We ran rev-vdW-DF2 on bond scission in RuCl₄* yielding RuCl₃* + Cl* on Al-terminated RuAl(100) after adsorption of an additional 14.9 Al atoms nm⁻² (simulation cell of 1.07 nm² in the surface plane) (remark: this method missed its lab check on clean surfaces' barriers; the saddle has no imaginary mode on a rigid slab; the layer is metastable; the saddle is mainly another motion than the bond's breaking) and found that its energy of the transition state relative to the gas-phase reactant is -5.70 eV and its energy of the transition state less that on the clean surface, both relative to the gas is 0.60 eV.

We ran one-shot HSE06 on r²SCAN+rVV10 orbitals and geometries on a freestanding (111)-oriented ZrO₂ thin film 6 cation layers thick, cut from the ferroelectric orthorhombic Pca2_1 phase (polar axis c, 1 OH⁻ on the positive face and 1 H⁺ on the negative face, with 2 La for Zr and 1 O vacancy per 46 Å² cell, dopants in the outermost cation layer at the positive face) (remark: not checked against measurements) and found that its solution energy (taking up hexagonal La2O3 and giving off monoclinic ZrO2) is -1.112 eV per La.

When the dissociation of adsorbed CH₃CH₂OH into adsorbed CH₂CH₂OH and H on CH₂CHCH₂-precovered Ir(111) (2.9 CH₂CHCH₂ per nm²) (simulation cell of 1.03 nm² in the surface plane) is calculated with RPBE//rev-vdW-DF2 (remark: any barrier to entering the layer is left out), the energy of the transition state relative to the gas-phase reactant is 2.01 eV.

We ran ωB97X-D3(BJ) on the gas-phase ligand exchange Ru(acac)2(CO)2 + AlCl3 → Ru(acac)Cl(CO)2 + Al(acac)Cl2 (acac: acetylacetonate) and found that its transition-state entropy at 298 K and 1 bar (relative to the separated reactants, singlet path, step 2 of 2) is -209.4 J/(mol K) and its zero-point contribution to the transition-state enthalpy (relative to the separated reactants, singlet path, step 2 of 2) is 5.3 kJ/mol.

When the reaction Ge-Ge + H2 → Ge-H + H-Ge of one molecule with one Ge-Ge bond in GeSe in non-crystalline form (selected typical bond: 2.55 Å, target Ge coordination: 2 Se and 2 Ge, leaving Ge coordination: 3 Se and 1 Ge, angles to the bond at the leaving atom: 105°, 115°, 132°) is calculated with PBE0-D3(BJ) on r²SCAN+rVV10 geometries (remark: not checked against measurements; a learned potential made the glass; includes a lasting rearrangement of the glass), the energy of the molecule beside the bond before it reacts (relative to the free gas and the empty glass) is 0.37 eV.

When a surface O atom (bonded to 3 Zr, and to Hf of the adsorbate; 0.3 Å below the adsorbate-free surface's top heavy atom) beside intact adsorbed HfI4 on clean monoclinic ZrO₂(1̄11) slab (0.75 nm⁻² coverage) is calculated with r²SCAN+rVV10, the shortest bond length O-Zr is 2.12 Å, the longest bond length O-Zr is 2.76 Å and the bond length O-Hf (to the adsorbate) is 2.10 Å.

When the reaction O-H* + Zn(acac)2 → O-Zn(acac)* + Hacac (first ligand exchange) on hydroxylated wurtzite ZnO(0001), with 5.6 bridging OH per nm² (1.08 nm² cell) is calculated with ωB97M-V//r²SCAN+rVV10 (remark: r2SCAN+rVV10 missed its lab check on barriers; crowded by its periodic images; the polar slab has an unscreened field), the activation barrier (from the adsorbed state) is 1.40 eV, the transition-state energy (relative to the separated reactants) is -0.88 eV and the reverse barrier (from the adsorbed state) is 0.74 eV.

When the Fe-In pair (Fe_Ga–In_Ga) in wurtzite gallium(III) nitride (charge +1, spin 2, about Cs symmetry, nucleus: Ga with 4 N at 1.93 to 1.99 Å, 3.24 Å from the atom with the most spin, mean of 2 alike) is calculated with HSE06 (remark: the isotropic part lacks core polarization), the isotropic ⁶⁹Ga hyperfine coupling a is 13.0 MHz and the axial ⁶⁹Ga hyperfine coupling b (A∥ = a + 2b) is 0.93 MHz.

We ran r²SCAN with semicore states on an O atom (bonded to 3 In at 2.06 to 2.16 Å) in am-In₂O₃ (quenched structure 5, no defects) (remark: such values missed their lab check; a learned potential made the glass) and found that its quadrupole coupling C_Q of ¹⁷O is 4.71 MHz.

We ran r2SCAN on cubic rocksalt (B1) AlN with calcium and tin substituting 16.7% and 16.7% of the cations, respectively (stress-free, Al₃₂Ca₈Sn₈N₄₈ SQS supercell, one configuration) (remark: not checked against measurements) and found that its lattice constant a is 4.336 Å.

We ran G0W0@ωB97X-D3(BJ)//ωB97X-D3(BJ) on gaseous VF (name: vanadium monofluoride) (remark: not checked against measurements) and found that its binding energy of occupied level 1 (counted from the highest, with levels of like energy grouped) is 7.4 eV, its binding energy of occupied level 2 (counted from the highest, with levels of like energy grouped) is 8.6 eV, its binding energy of occupied level 3 (counted from the highest, with levels of like energy grouped) is 8.8 eV, its binding energy of occupied level 4 (counted from the highest, with levels of like energy grouped) is 13.5 eV, its binding energy of occupied level 5 (counted from the highest, with levels of like energy grouped) is 13.8 eV and its binding energy of occupied level 6 (counted from the highest, with levels of like energy grouped) is 14.1 eV.

We ran ωB97M-V//ωB97X-D3(BJ) on the gas-phase dissociative electron attachment e⁻ + Si(OMe)3(dmae) → Si(OMe)3⁻ + dmae (dmae: 2-dimethylaminoethoxo) (remark: not checked against measurements) and found that its thermochemical threshold energy at 0 K is 3.88 eV.

We ran DD-PBE0 on an interstitial O2 molecule in amorphous Ga-Zn oxide (Ga:Zn = 5:1) (at a site beside a void where it rests at charge 0 as a triplet O2 molecule, with O bonded to no metal, and O bonded to no metal) (remark: a learned potential made the glass; not checked against measurements, and a related check on crystals missed; one site in one model) and found that its transition level below conduction band (0/-2) is 1.45 eV, its transition level below conduction band (0/-1) is 1.47 eV and its transition level below conduction band (-1/-2) is 1.44 eV.

We ran ωB97M-V/SMD//B3LYP-D4 on Al(OH)₂(H₂O)-NHAl(OH)₂(H₂O) (AlN cluster model), second transition state of Al-N bond cleavage by HF₂⁻ with NH₄⁺ in aqueous solution (3 further explicit waters, etchant at 1 mol/L, its parts already together, a path on which the metal first binds the new group; at this point: Al-F forms) and found that its Al-F Wiberg bond order (forming bond) is 0.13.

When the band of the O-H stretch of weakly hydrogen-bonded OH bonded to Si (one mode per cell) at the reacting site after the step O-SiMe3* + AlMe2(OiPr) → O-AlMe(OiPr)* + SiMe4 (earlier: SiMe3(NMe2) binds at O-H and loses NMe2 as HNMe2) on α-cristobalite SiO₂(101) surface with 4.9 single silanol groups per nm² (lateral cell size 1.6 nm²) is calculated with r²SCAN+rVV10 (remark: such values missed their lab check in r2SCAN+rVV10; the product may have lower forms; rough for a hydrogen-bonded group), the anharmonic wavenumber (Morse estimate) is 3444 cm-1.

When an O vacancy with added F near the interface of amorphous Al₂O₃ on β-Ga₂O₃(2̄01) (d_int = 1.4 Å (in a-Al₂O₃, from interface #1)) is calculated with HSE06 (remark: one site in one model), the net spin moment (charge state +1) is 0.00 μB, the length of the F atom's shortest bond, to Al (charge state +1) is 1.861 Å and the intrinsic atomic orbital (IAO) charge of the F atom (charge state +1) is -0.46 e.